Computed values

* Sr₃GeO₅ (P4/ncc, tetragonal), F substitutional on O, 4c lattice site at (0.25, 0.25, 0.29) in reduced coordinates: r²SCAN with HSE06 band edges N_unpaired (q = +1) 0.00, N_unpaired (q = 0) 1, N_unpaired (q = -1) 0.00
* La₂Ta₃O₈S₂ (Pnnm, orthorhombic), Cl substitutional on O, 8h position, fractional coordinates 0.06, 0.4, 0.26: r²SCAN with HSE06 band edges (remark: further charges may be stable) N_unpaired (q = +1) 0.00, N_unpaired (q = 0) 1
* M-LiTa₃O₈, Ta-on-Li antisite: r²SCAN with HSE06 band edges (remark: further charges may be stable) N_unpaired (q = +4) 0.00, N_unpaired (q = +3) 1, N_unpaired (q = +2) 0.00
* Cd₂(SO₄)(OH)₂ (C2/c, monoclinic), Li substitutional on Cd: r²SCAN with HSE06 band edges (remark: further charges may be stable) N_unpaired (q = 0) 1, N_unpaired (q = -1) 0.00
* C₇H₁₀Al₃FNO₁₂P₃ (P1̄, triclinic), missing P atom, Wyckoff 2i, at 0.35 0.83 0.86 in direct coordinates: r²SCAN+rVV10 with HSE06 band edges N_unpaired (q = +2) 1, N_unpaired (q = 0) 1, N_unpaired (q = -1) 0.00
* LiAsF₆ (R3̄, rhombohedral), missing F atom: r²SCAN with HSE06 band edges N_unpaired (q = +1) 0.00, N_unpaired (q = 0) 1, N_unpaired (q = -1) 0.00
* tetragonal YOF (P4/nmm), interstitial Y: r²SCAN with HSE06 band edges N_unpaired (q = +3) 0.00, N_unpaired (q = +2) 1, N_unpaired (q = +1) 2, N_unpaired (q = 0) 1, N_unpaired (q = -1) 0.00
* Y₆WO₁₂ (R3̄, rhombohedral), F substitutional on O, Wyckoff position 18f (0.03, 0.22, 0.4): r²SCAN with HSE06 band edges N_unpaired (q = +1) 0.00, N_unpaired (q = 0) 1
* AuGaS₂ (Cc, monoclinic), missing S atom, 4a position with (x, y, z) = (0.26, 0.17, 0.77): r²SCAN with HSE06 band edges (remark: further charges may be stable) N_unpaired (q = 0) 0.00, N_unpaired (q = -1) 1
* M-type HoTaO₄, W substitutional on Ta: r²SCAN with HSE06 band edges (remark: further charges may be stable) N_unpaired (q = +1) 0.00, N_unpaired (q = 0) 1, N_unpaired (q = -1) 2, N_unpaired (q = -3) 0.00
* CaIn2S4 (Cccm), interstitial In: r²SCAN with HSE06 band edges (remark: further charges may be stable) N_unpaired (q = +3) 0.00, N_unpaired (q = +2) 1, N_unpaired (q = +1) 0.00
* ZrF4 (P21/c), F vacancy, site 4e at 0.14 0.66 0.52: r²SCAN with HSE06 band edges N_unpaired (q = +1) 0.00, N_unpaired (q = 0) 1